Calculated properties

C on Ga's site with added H near the interface of Al2O3 on GaN(0001), 3.3 Å into the GaN from interface 1, the Ga face, (0001), of GaN against Al2O3 by hybrid DFT (HSE06) (remark: one site in one model; the passivant doesn't stay bonded at the defect) → net magnetic moment (spin only) in charge state +4 0.00 μ_B
indium gallium oxide (amorphous, 1 In per 5 Ga), Ga atom (bonded to 5 O; 3.80 Å from the defect) at interstitial H (charge -1; as a hydroxyl; nearest metals Ga at 2.6 Å, In at 2.7 Å, Ga at 2.8 Å, Ga at 2.9 Å and Ga at 3.2 Å) by LAK on r2SCAN geometries (remark: such values missed their lab check; a learned potential made the glass; metals trap two of the electrons, and in HSE06 such forms are almost never as stable as charge +1; includes a lasting rearrangement of the glass) → gallium-71 quadrupolar coupling C_Q -9.5 MHz
Si(111), with one Cl on each top Si atom, then modified (Cl replaced by F: 2.6 per nm²), recoil ejection of F from the surface, kick along the outward normal to the F atom, which has 1 F-Si bond to the surface and lies 0.45 Å below the highest atom, 1.15 nm² cell at 0 K, one trajectory after a recoil of 6.708 eV by r2SCAN molecular dynamics → elevation of F relative to its starting height at an elapsed time of 6.86 fs 0.53 angstrom, elevation of F relative to its starting height at an elapsed time of 15.3 fs 1.06 angstrom, elevation of F relative to its starting height at an elapsed time of 24.26 fs 1.50 angstrom, elevation of F relative to its starting height at an elapsed time of 38.11 fs 2.03 angstrom, elevation of F relative to its starting height at an elapsed time of 55.44 fs 2.56 angstrom
CoSn (#191), CoSn-type structure, in shear on (0001) along [-12-10], other stresses relaxed by DFT (r2SCAN) (remark: not checked against measurements; run without spin, though a magnetic state lies lower at the highest stress) → engineering shear strain γ at the ideal shear strength 28 %
α-Ti (P63/mmc), Ta migration by the vacancy mechanism, path: the lowest for long-range travel, on Ti's site, paired with a vacancy of Ti by RPBE → migration energy 0.57 eV
gas-phase dissociative ionization e⁻ + ScH(NMe2)2 → Sc(NMe2)2 + H⁺ + 2 e⁻ by r2SCAN-D4//ωB97X-D3(BJ) (remark: not checked against measurements) → thermochemical onset at 0 K 16.70 eV
isolated Sn atom dissolved in a-SiO2 (OH:Si = 1:6), charge 0, mean over cells' lowest sites by PBEsol on r2SCAN geometries (remark: not checked against measurements; the glass is a bond-switching model) → dissolution energy relative to bulk Sn 1.29 eV, solution energy (atomic Sn reference) -2.27 eV
LaCl3(10-10), reaction La* + Cl* + HCOOH(g) → La(HCOO)* + HCl(g) at a top La atom (originally bonded to 8 Cl), 1.96 nm² cell by ωB97M-V//r2SCAN+rVV10 (remark: not checked against measurements) → energy change on ligand uptake -0.33 eV
aqueous conversion of [WO2(C2H3O2)2(OH)(H2O)]⁻ (distorted octahedral, singlet, ligand bound by 2 carboxyl O) to [WO3(C2H3O2)(C2H4O2)]⁻ (octahedral, singlet, ligand bound by 3 carboxyl O, protonated at carboxyl O), balanced by liquid water; ligand, in any protonation state: acetate by PBE0-D3(BJ)/SMD//B3LYP-D4 with no outer waters (remark: not checked against measurements) → standard-state Gibbs free energy change (25 °C) -6.4 kJ/mol
beta-Si3N4 (P63/m), As on N's site, 6h N site, charge -2, As relaxed off the site, no free-carrier scattering, averaged over directions by r2SCAN + T-matrix and Boltzmann transport (remark: this method missed its lab check on dopants that give free carriers; the defect's scattering is probably a little low; may not be converged in the phonon mesh; rough, as it's largely extrapolated to long waves; this method makes the pure crystal's conductivity far too high) → κ_lat(300 K) at a defect concentration of 1×10²¹ cm⁻³ 23.6 W/m-K
4H-SiC, cadmium-for-silicon substitution (Cd_Si), 4H polytype, charge +1, spin 3/2, on the hexagonal site of Si, about C3v symmetry, nucleus: C with 4 Si at 1.88 to 1.89 Å, 2.88 Å from the atom with the most spin, mean of 6 alike by hybrid DFT (HSE06) → isotropic ¹³C hyperfine coupling constant 3.61 MHz, anisotropic ¹³C HFC A_aniso (A∥ = A_iso + 2A_aniso) 2.20 MHz, net unpaired spin inside the atomic Voronoi polyhedron 0.058 electrons, atomic s spin population ρ_s (PAW sphere) 0.003 electrons, p-orbital spin population in the atom's PAW sphere 0.036 electrons
the reaction Ni(iPr-amd)2* → Ni(CH3CH(CH3)NC(CH2)NCH(CH3)CH3)(iPr-amd)* + H* on Ni/Si-terminated NiSi(111) precovered with 0.6 iPr-amd per nm², 1.54 nm² cell, iPr-amd: N,N'-diisopropylacetamidinate by RPBE//rev-vdW-DF2 (remark: the clean surface was searched harder than the layer; it binds differently on the clean surface) → E_TS(covered) − E_TS(clean), both relative to the gas phase 1.80 eV
reaction 5 MoO2Br2(g) + 18 SiH3N(CH3)2(g) → Mo5Si3(s) + 18 HN(CH3)2(g) + 5 SiBr2(g) + 10 SiO(g) + 18 H2(g) by ωB97M(2) with measured sublimation enthalpies and rev-vdW-DF2's formation energy of the solid (remark: the same calculation in ωB97M-V missed its lab check) → enthalpy of reaction at 298 K 14.55 eV
Si3H8* dissociation into SiH3SiHSiH3* and H* on Si-terminated NiSi2(111) with 15.6 preadsorbed Ni atoms per nm², 1.15 nm² cell by harmonic transition-state theory on RPBE//rev-vdW-DF2 (remark: an adsorbate has partly split; it may split as it lands; the barrier may be far too high, as the path may not begin at the reactant's lowest pose) → log10 of the rate constant of the forward reaction in s⁻¹ at 200 °C 8.3, log10 of the rate constant of the forward reaction in s⁻¹ at 300 °C 9.1, log10 of the rate constant of the forward reaction in s⁻¹ at 400 °C 9.7
Pt2Si (#139), in tension along [100], other stresses relaxed by DFT (r2SCAN) → transverse strain perpendicular to the loading direction and to [010] at 9.7% tensile strain -1.7 %
zinc-blende GaP, germanium-for-phosphorus substitution (Ge_P), charge 0, spin 1/2, about C1 symmetry, nucleus: P with 4 Ga at 2.36 to 2.39 Å, 3.8 Å from the atom with the most spin by hybrid DFT (HSE06) (remark: sensitive to the k-mesh) → net unpaired spin inside the atomic Voronoi polyhedron 0.056 electrons, atomic s spin population ρ_s (PAW sphere) 0.002 electrons, p-orbital spin population in the atom's PAW sphere 0.035 electrons
gallium zinc oxide (amorphous, 5 Ga per 1 Zn), O atom (neighbours Ga at 1.80 Å (which has 4 O), Ga at 1.87 Å (4 O), Ga at 2.17 Å (5 O)), defect-free, quenched sample 5, 1 eV broadening, energy scale calibrated to ZnO's measured peak by LAK with a full core hole on r2SCAN geometries (remark: not checked against measurements; a learned potential made the glass) → cross section at the 1st of 4 maxima in the O K-edge NEXAFS spectrum 1.11 Mb, O K-edge XAS intensity at the top of peak 2 of 4 (as a cross section) 0.75 Mb, σ_abs at the 3rd of 4 O K-edge peaks 0.80 Mb, photoabsorption cross-section σ at O K-edge peak 4 of 4 0.43 Mb
Ge at the Σ3 (112)[1-10] symmetric tilt grain boundary in fcc Ir, one solute atom per 0.72 nm² by RPBE (remark: only its sign in r2SCAN was checked against measurements) → Rice-Wang change in cleavage work per impurity atom (negative when embrittling), impurity at its minimum-energy site on either cleaved surface -1.84 eV
SiH4* dissociation into SiH3* and H* on Si-terminated Mo3Si(110) with 17.7 preadsorbed F atoms per nm², 1.35 nm² cell by rev-vdW-DF2 (remark: this method missed its lab check on clean surfaces' barriers; the barrier may be too high, as the path starts above the reactants' lowest state; the surface itself rearranges; the layer rearranges into a higher form than its reference, and a lower one may exist) → transition-state energy relative to the gas-phase reactant 2.09 eV
hydroxylated monoclinic ZrO2(-111), with 4.5 bridging OH per nm², band of the antisymmetric Hf-O stretch of O bonded to Hf and Zr (mixed with the Zr-O stretch of O bonded to Hf and Zr; antisymmetric Zr-O stretch of O bonded to Hf and three Zr; 2 modes per cell) at the reacting site after the step O-H* + O-HfCl3* → (O)2HfCl2* + HCl (earlier: HfCl4 binds at O-H and loses Cl as HCl), 1.3 nm² cell by DFT (PBEsol) (remark: not checked against measurements; the product may have lower forms; less sure, as it couples to atoms that were held) → IR intensity per cell from the dynamic dipole normal to the surface 4.8 km/mol
ZnF2 (110), ligand transfer F* + NbCl5 → Cl* + NbFCl4, which hands Cl to a top Zn atom (originally bonded to 5 F), 1.65 nm² cell by HSE06-D3(BJ)//r2SCAN+rVV10 (remark: not checked against measurements; the product has a lower form) → ΔE_rxn from the most strongly bound state found to the separated products 1.91 eV
reaction AlBr2I* → AlBr2* + I* on Al-terminated D023-ZrAl3(110) by r2SCAN+rVV10//rev-vdW-DF2 (remark: the same calculation in rev-vdW-DF2 missed its lab check; the saddle is mainly another motion than the bond's breaking) → reaction barrier measured from the adsorbed reactant 0.06 eV, transition-state energy relative to the gas-phase reactant -2.52 eV
pristine GaAs (110) facet, O atom (bonded to C, and to Ga of the surface) of intact adsorbed HCOOH, coverage 0.74 per nm² by r2SCAN ΔSCF on r2SCAN+rVV10 geometries (remark: its lab check passed, but had no case like this; less sure, as electrons probably drifted into a level that the hole pulls down) → O 1s core-level binding energy (CLBE, from the surface's pre-adsorption vacuum level, aligned to one measured peak) 537.91 eV
elementary step SiCl2F2* → SiCl2F* + F* at the Co/Si-terminated (110) surface of CoSi2 by optB88-vdW//rev-vdW-DF2 (remark: not checked against measurements) → reaction energy relative to isolated adsorbed species, without coadsorbate interactions -0.48 eV
HfS2 (P-3m1) with 11.1% of the Hf sites occupied by Nb (1.7×10²¹ cm⁻³), bulk layered crystal, periodic array of neutral dopants, at the undoped r2SCAN+rVV10 lattice, no spin-orbit coupling by HSE06 on r2SCAN+rVV10 geometries (remark: not checked against measurements; its carriers are neither clearly free nor bound) → theoretical mean energy of the lowest majority-spin impurity band in the gap above the valence band edge 1.07 eV, theoretical E_IB,bottom − E_V for the lowest majority-spin impurity band in the gap 1.00 eV, theoretical top of the lowest majority-spin impurity-derived gap band above E_v 1.20 eV, filling of the lowest majority-spin dopant-induced band inside the gap 76 %, Nb contribution to the lowest impurity band within the band gap, majority-spin channel 59 %, Nb-neighbor weight of the lowest impurity band in the majority-spin gap 16 %
indium zinc oxide (amorphous, 1 In per 3 Zn), O atom (bonded to 1 In and 3 Zn at 1.88 to 2.14 Å), defect-free, quenched sample 5 by r2SCAN with semicore states (remark: such values missed their lab check; a learned potential made the glass) → nuclear quadrupole coupling constant C_Q of ¹⁷O -2.70 MHz
gaseous GeHEt3, name: triethylgermane by G0W0@ωB97X-D3(BJ)//ωB97X-D3(BJ) (remark: not checked against measurements) → binding energy of occupied level 13, counted from the highest, with levels of like energy grouped 20.6 eV, binding energy of occupied level 14, counted from the highest, with levels of like energy grouped 23.9 eV, binding energy of occupied level 15, counted from the highest, with levels of like energy grouped 24.3 eV
SiMe4 adsorbed on bare hexagonal La2O3(0001), coverage 0.83 per nm², intact by HSE06-D3//r2SCAN+rVV10 (remark: not checked against measurements) → adsorbate binding energy E_b (more negative = stronger binding) -0.68 eV
wurtzite GaN (#186), beryllium-for-gallium substitution complexed with a silicon-for-gallium substitution (Be_Ga–Si_Ga), charge 0, Cs symmetry, local vibrational mode: the 2nd highest of 9, mainly a stretch of N-Si by DFT (r2SCAN) (remark: may lie within the host's longitudinal optical band) → fractional contribution to the kinetic energy of the mode from one nitrogen atom located 1.78 Å from the defect silicon 0.56, mode kinetic energy fraction on the defect Si 0.13, fractional contribution to the kinetic energy of the mode from one nitrogen atom located 1.76 Å from the defect silicon 0.04, fractional contribution to the kinetic energy of the mode from one nitrogen atom located 1.80 Å from the defect silicon 0.04, fractional contribution to the kinetic energy of the mode from one nitrogen atom located 1.77 Å from the defect beryllium 0.02, fractional contribution to the kinetic energy of the mode from one nitrogen atom located 1.79 Å from the defect silicon 0.02
TiCpCl3 adsorbed on Si-terminated C54-TiSi2(111) precovered with 17.6 Ti per nm², 1.36 nm² cell by rev-vdW-DF2 (remark: this method missed its lab check on clean surfaces; the program warned about an electronic state; an adsorbed state may be short-lived; it may split as it lands) → adsorption energy ΔE_ads (exothermic negative) -4.59 eV
reactant complex of the gas-phase oxidative addition Rh(MeCp) + CH3OH → RhH(CH3O)(MeCp), triplet by ωB97X-D3(BJ) → entropy relative to the separated reactants at 298 K and 1 bar -139.6 J/(mol K), Hirshfeld fragment charge (first reactant) -0.17 e, net spin population on the first reactant fragment 1.95
gaseous SeH(hmds), name: (bis(trimethylsilyl)amido)hydridoselenium by binary-encounter-Bethe (BEB) theory on Hartree-Fock orbitals with an ωB97M-V threshold (remark: not checked against measurements) → electron energy at the ionization cross section maximum 70 eV